Calculated properties

With PBEsol ΔSCF on r²SCAN+rVV10 geometries, we obtain for an F atom (bonded to Ir of the surface; one of 2 alike) of the adsorbed product of the step WF5* → WF4* + F* (earlier: WF6 dissociates at its bond to F) on clean Ir(111) surface (coverage = 0.98/nm2) (remark: its lab check passed, but had no case like this; the product may have lower forms) a F 1s core-level binding energy (CLBE, Fermi-level reference, aligned to one measured peak) of 681.91 eV.
With r²SCAN+rVV10, we obtain for a single Ru adatom on Ru(0001) with Cu in a quarter of its top layer (remark: not checked against measurements; the slab's magnetism may be an artefact; the added element's arrangement is assumed) an E_d (hopping, easiest direction) of 1.074 eV.
With RPBE//r²SCAN+rVV10, we obtain for the reaction N(surface) + 1/2 O2(g) → O(surface) + 1/2 N2(g) on initially bare cubic TaN(100), after replacing 7.8 N per nm² by O (0.77 nm² slab cell) (remark: not checked against measurements; a rebuilt layer, which a real surface needn't reach; the starting surface has a lower form) an average ΔE of reaction over the coverage range from zero to the present coverage of -2.87 eV.
With r2SCAN, we obtain for tin-doped InAs (F-43m) with a dopant concentration of 5.6×10²⁰ atoms/cm³ (3.12% of the indium replaced) (without spin-orbit coupling, r2SCAN+rVV10 cell size and shape kept as before doping, periodically spaced neutral dopants) (remark: not checked against measurements; the Fermi level is uncertain; the sampled k-points may miss some valleys) a Fermi level relative to the conduction band minimum of 1.302 eV.
Calculations on a substitutional Li atom in silicon-I with r2SCAN yield a nearest-neighbour Li–Si distance, charge state 0 of 2.43 Å, a displacement of Li from the lattice site in charge state 0 of 0.36 Å, a nearest-neighbour Li–Si distance, charge state -1 of 2.42 Å and a displacement of Li from the lattice site in charge state -1 of 0.35 Å.
With r²SCAN+rVV10, we obtain for polar orthorhombic (Pca21) HfO2 with Ti on 6.25% of the cation sites ((001) film at +2% biaxial strain, one quasi-random Hf30Ti2O64 cell) a volume per cation of 33.83 Å3, a mean polar off-site displacement of the anion sublattice from fluorite of 0.248 Å and a (σ_xx + σ_yy)/2 with z along the plane normal, tensile positive of 7.7 GPa.
With harmonic transition-state theory on rev-vdW-DF2, we obtain for the reaction PH* → H* + P* on Mo/N-terminated β-Mo2N(001) (remark: this method missed its lab check on barriers; the saddle is mainly another motion than the bond's breaking) a log10 of the site-normalized backward rate constant in s⁻¹ at unit coverages, 300 °C of 5.2.
Calculations on oxygen-vacancy–fluorine complex near the interface of an amorphous HfO2 film on amorphous In3GaZn2O8 (in the amorphous In3GaZn2O8, 6.4 Å away from interface 1) with HSE06 (remark: one site in one model) yield a net spin moment of the cell at charge +1 of 0.00 μ_B, a minimum bond length at the F atom (F–Ga bond), charge state +1 of 1.959 Å and an IAO charge on the fluorine atom (q = +1) of -0.51 e.
Calculations on the reaction MoO2Cl2 → MoO2Cl* + Cl* at a full inhibitor layer of ethanol (bound by EtOH → C2H5O* + ½ H2; 5.4 per nm²), less one molecule per cell, on clean Co(0001) surface (1.47 nm² supercell, gas pressure 10 Pa) with transition-state theory on rev-vdW-DF2//r²SCAN+rVV10 (remark: not checked against measurements; a higher saddle may lie on the way; the product can fall back, so it assumes a further step that takes 1 s; the reference layer relaxed to a lower form; with estimated vibrations) yield a base-10 logarithm of the per-site net rate in s⁻¹ at 250 °C, assuming no competing reactions of -0.4, a base-10 logarithm of the per-site net rate in s⁻¹ at 400 °C, assuming no competing reactions of -0.5 and a base-10 logarithm of the per-site net rate in s⁻¹ at 550 °C, assuming no competing reactions of -2.4.
With ωB97M(2)//PBE0-D3(BJ), we obtain for the gas-phase reaction Pb(OEt)2 → Pb(OH)(OEt) + C2H4 (remark: not checked against measurements) an enthalpy of activation, ΔH‡, at T = 298 K for one step of 253.3 kJ/mol.
Calculations on CH3CHCH2* on Si-terminated NiSi2(111) with RPBE//rev-vdW-DF2 (remark: the same calculation in rev-vdW-DF2 missed its lab check) yield an adsorption energy, with more negative values meaning stronger binding of -0.33 eV and an energy of formation from CH4(g) and H2(g) of 2.71 eV.
Calculations on the aqueous Si-Si bond oxidation reaction SiH2(OH)-SiH2F + H2O2 (cluster model of silicon) (microsolvated by 3 additional H2O, c(etchant) = 1 mol/L, oxidation in multiple steps) with B3LYP-D4/C-PCM (remark: this method missed its lab check) yield a G(top) − G(bottom) at 25 °C for the two points that set the ωB97M-V barrier of 57.0 kJ/mol.
Calculations on a two-atom system of uncharged Mn and Tl in free space (lowest-energy state found, with respect to the isolated atoms) with scalar-relativistic Hartree-Fock (remark: not checked against measurements; lacks spin-orbit coupling, which matters here) yield an interatomic potential at 1.6 Å of 19.00 eV, an interatomic potential at 1.8 Å of 9.114 eV, an interatomic potential at 2 Å of 4.415 eV, an interatomic potential at 2.2 Å of 2.195 eV, an interatomic potential at 2.4 Å of 1.046 eV and an interatomic potential at 2.6 Å of 0.387 eV.
With HSE06 on r²SCAN geometries, we obtain for an O atom (bonded to 4 In at 2.08 to 2.28 Å) in amorphous In-Ga oxide (In:Ga = 2:1) (defect-free, quenched sample 1) (remark: such values missed their lab check; a learned potential made the glass) an electric quadrupole coupling constant C_Q of the O-17 nucleus of -2.48 MHz.
Calculations on the gas-phase ion-pair formation e⁻ + SeH(SiMe3) → Se(SiMe3)⁺ + H⁻ + e⁻ with r²SCAN-D4//ωB97X-D3(BJ) (remark: not checked against measurements) yield a 0 K thermochemical threshold energy of 10.94 eV.
Calculations on the reaction Mo(C6H6)* + H2 → MoH(C6H6·H)* on amorphous Si3N4 with 4.3 NH2 and 4.3 NH per nm², carrying the product of Mo(C6H6)2 → Mo(C6H6)* + C6H6 (1.16 nm² supercell, gas pressure 10 Pa) with transition-state theory on r²SCAN+rVV10 (remark: not checked against measurements; a lower path may exist; includes a rearrangement of the surface; its edge-sharing tetrahedra may be unusually reactive; one patch of a glass that a learned potential made; the adsorbed molecule has a nearly broken bond; the precursor's own reaction is doubtful; the slab has a lower form; with estimated vibrations) yield an Arrhenius activation energy E_a with the adsorbed state as initial state, T = 250 °C of 0.89 eV, a log10 A (s⁻¹), reaction from the adsorbed state, 250 °C of 12.7, a log10 of the rate constant from the adsorbed state in s⁻¹ at 250 °C of 4.1 and a log10 of the forward rate per site in s⁻¹ at 250 °C, ignoring the reverse reaction of -5.1.